Computed values

## KSr2SbBr8 [P2/m]
r2SCAN+rVV10 shifted to the HSE06 gap results
refractive index at 589 nm at 36° to the c axis: 2.02
b-axis refractive index at 589 nm: 2.02
real part of the refractive index at 589 nm with the electric field 36° off the a axis: 2.03

## Pa8TiS17 [C2/m]
r²SCAN results
Fermi-level DOS projected onto Pa 6d orbitals (per eV per Pa atom): 0.11
Fermi-level DOS projected onto Pa 5f orbitals (per eV per Pa atom): 0.80
Fermi-level DOS projected onto Ti 3d orbitals (per eV per Ti atom): 0.79
Fermi-level DOS projected onto S 3p orbitals (per eV per S atom): 0.016

## CaCu5-type GdFe5 [P6/mmm]
r²SCAN results
interband contribution to ε2 at 0.5 eV: 40
interband contribution to ε2 at 0.75 eV: 36
interband contribution to ε2 at 1 eV: 30
interband contribution to ε2 at 1.25 eV: 32
interband contribution to ε2 at 1.5 eV: 24
interband contribution to ε2 at 2 eV: 20

## C14H12F2N4O4 [Cc]
r2SCAN+rVV10 results
electron effective mass at 8° from the c axis: 14 m_e
effective electron mass at 8° to the a* axis: 31 m_e
me*[010]: 39 m_e